First-principles data

alpha-MnMoO4 (element: O) was studied in r2SCAN+U, where its energy of a vacancy of O in a face equals 4.49 eV.